Calculated properties

Formula, Symmetry, Method, Remark, Result
CdNa₂F₄, "Pbam, No. 55", r²SCAN, -, energy separation between the two highest valence bands 0.00 eV
C16H30Si2, P-1, r2SCAN+rVV10 shifted to the HSE06 gap, -, long-wavelength refractive index 1.68; high-frequency dielectric constant 2.81; index of refraction at 589 nm 1.71; optical birefringence (λ → ∞) 0.292; 589 nm birefringence 0.337; Abbe number 29
Ag₅Mg₂, "C2/c, No. 15", r²SCAN, -, average Bader volume of Mg 6.3 Å3; average Bader volume of Ag 22.1 Å3
MnMgPbBr₆, "P3̄1c, No. 163", r2SCAN+U+rVV10, -, highest spin moment in any atom-centred sphere 4.55 μ_B
Ga₂BaSi₂, "Cmcm, No. 63", r²SCAN, -, CIELAB lightness L* 78; a* coordinate in CIELAB color space -3; CIELAB yellow-blue coordinate b* -2; C* (CIELAB color) 3
RhNi₄Mo, "F4̄3m, No. 216", r²SCAN, -, unscreened intraband plasma energy 3.08 eV; first (lowest) plasmon energy 9.40 eV; plasmonic FOM (−Re ε/Im ε) at 633 nm 0.46; α_s (opaque sample) 29 %; T_vis of a 10 nm film 12 %; average interband dielectric loss factor ε″ over the 800–2500 nm band 90
C₆H₁₆CoN₁₀O₈, "P1̄, No. 2", r2SCAN+rVV10, -, N 2p electron count per atom (filled states) 3.0; occupied N 2p band centre relative to the VBM -5.46 eV; H 1s electron count per atom (filled states) 0.4; occupied H 1s band centre relative to the VBM -8.14 eV
Na7In3Se8, P-1, r²SCAN, -, "E_g (r2SCAN, no SOC) 1.72 eV"
PtEuSbO₆, "P3̄1c, No. 163", r²SCAN, -, m*_DOS (electrons) 8.7 m_e; conduction band effective density of states N_c at 300 K 6.5e+20 per cm³; ΔE to next CB (same spin) 0.00 eV; absolute energy difference between the majority- and minority-spin conduction band edges 2.66 eV; m_h 3.6 m_e; density-of-states mass m_d* for holes 4.6 m_e
Os₄Lu₃Si₁₃, "Pm3̄n, No. 223", r²SCAN, -, reflectivity (450 nm) 46 %; reflectivity (550 nm) 48 %; reflectivity (633 nm) 48 %; reflectivity (650 nm) 47 %
Cs3In2Br7, I4/mmm, r2SCAN+rVV10, -, reflectivity (450 nm) 9 %; reflectivity (550 nm) 6 %; reflectivity (633 nm) 4 %; reflectivity (650 nm) 3 %
Ce₃N₄, "R3̄m, No. 166", r2SCAN+SOC, -, valence-band spin splitting Δ_v 0.00 meV; coefficient α of the SOC-induced valence-band spin splitting 0.00 eV Å; conduction-band spin splitting Δ_c 0.00 meV; spin-splitting parameter α of the conduction band 0.00 eV Å
MgNiVO₉P₂, "Pnma, No. 62", HSE, -, size of the largest magnetic moment inside any nickel atomic sphere 1.72 μ_B; size of the largest magnetic moment inside any vanadium atomic sphere 0.77 μ_B
C10H10CuN6O6, P-1, r2SCAN+rVV10 shifted to the HSE06 gap, -, direct optical absorption onset E_onset at 1 μm⁻¹ 3.93 eV; calculated excess of the optical onset over the energy gap 0.25 eV; direct optical absorption onset E_onset at 10 μm⁻¹ 4.41 eV; direct contribution to the absorption coefficient at 589 nm 0.00 per μm; ideal solar cell efficiency for a 0.5 μm thick absorber with direct absorption only 0.1 %
Sn₇Co₈La₂₁C₁₂, "Fm3̄m, No. 225", r²SCAN, -, avg. Bader charge (La) 1.44 e; avg. Bader charge (Co) 0.12 e; avg. Bader charge (Sn) -1.98 e; avg. Bader charge (C) -1.45 e
CoRh2InB, P4/mmm, r²SCAN, -, average volume per atom 13.3 Å3/atom
PtRuNiTi, "Pmmm, No. 47", r²SCAN, -, plasma frequency 4.67 eV; square root of the mean-square Fermi velocity 3.61 ×10⁵ m/s; resistivity–mean free path product (ρλ) 9.14 ×10⁻¹⁶ Ω m²; lowest plasma frequency ω_p 3.99 eV; highest plasma frequency ω_p in any direction 5.45 eV; electrical resistivity times electron mean free path (ρ·λ) for transport along the best axis 6.70 ×10⁻¹⁶ Ω m²
ZrMgSe₃, "P2₁/m, No. 11", r2SCAN+rVV10 shifted to the HSE06 gap, -, "589 nm refractive index along an indicatrix axis inclined at 31° to a 3.13; refractive index at 589 nm for light polarized along b 3.71; refractive index (589 nm, 42° from c) 3.86"
TiTaMnCo, P4mm, r²SCAN, -, magnetic moment on the titanium atom -0.03 μ_B; magnetic moment on the manganese atom -0.15 μ_B; magnetic moment on the cobalt atom 1.36 μ_B
NbTa₂Te₆, "C2/m, No. 12", r2SCAN+rVV10, -, "abs. cross section per particle volume (small sphere in water, 400–700 nm) 12 μm²/μm³; abs. cross section per particle volume (small sphere in water, 700–1350 nm) 6.7 μm²/μm³"
V₃AsO₉, "Cc, No. 9", r2SCAN+SOC, -, valence-band spin splitting Δ_v 0.00 meV; conduction-band spin splitting Δ_c 0.00 meV
Al₅Cr₂Zr, "I4/mmm, No. 139", r²SCAN, "metallic, and in good metals electrons carry most of the heat", "B/G ratio 1.32; longitudinal sound velocity v_L 7.07 km/s; v_t 4.34 km/s; Debye-averaged speed of sound 4.79 km/s; Debye temperature θ_D 568 K; κ_L,min 1.4 W/m-K"
Ga₃Cu₂Hf, "Cmmm, No. 65", r²SCAN, -, unscreened intraband plasma energy 5.90 eV; smallest principal Drude plasma energy ħω_p 4.36 eV; first (lowest) plasmon energy 15.19 eV; α_s (opaque sample) 39 %; T_vis of a 10 nm film 20 %; spectral width of the hyperbolic regime 0.00 eV
CrK₆P₄, "P6₃mc, No. 186", r2SCAN+rVV10, -, zz component of the Cr electric-field-gradient tensor in its principal axis system 0.055 ×10²¹ V/m²; η_Q(Cr) 0.00; magnitude of the Cr quadrupole coupling constant 0.201 MHz; highest Cr NQR frequency 0.100 MHz
RuFeTa₂As₂, "Pm, No. 6", r²SCAN, -, effective mass of electrons 0.34 m_e
KTi3Si2O(PO4)6, P-31c, r2SCAN+U, -, Ti 3d partial density of states at the Fermi level per eV per Ti atom 2.84; Si 3p partial density of states at the Fermi level per eV per Si atom 0.001; P 3p partial density of states at the Fermi level per eV per P atom 0.031; O 2p partial density of states at the Fermi level per eV per O atom 0.057
C₁₂H₈O₂N₄, "C2/m, No. 12", r2SCAN+rVV10, -, C46 -0.7 GPa
Y6Mg23Co, Fm-3m, r²SCAN, -, calculated VBM–CBM gap 0.00 eV
Zn₃Pd₂RhZr₃, "P6̄2m, No. 189", r²SCAN, -, zz component of the Pd electric-field-gradient tensor in its principal axis system 13.4 ×10²¹ V/m²; η_Q(Pd) 0.00; magnitude of the Pd quadrupole coupling constant 215 MHz; highest Pd NQR frequency 64.4 MHz; zz component of the Zn electric-field-gradient tensor in its principal axis system 2.56 ×10²¹ V/m²; η_Q(Zn) 0.03
Ca5Ge2P6, Pbam, r²SCAN, -, energy separation between the two highest valence bands 0.00 eV
AgPdBaSb₂, "P4/nmm, No. 129", r2SCAN+rVV10, -, ρλ along the worst axis 36.6 ×10⁻¹⁶ Ω m²
HfPuO₃, "Pnma, No. 62", r2SCAN+U, -, distance to the convex hull 105 meV atom⁻¹; volumetric mass density 11.5 g/cm3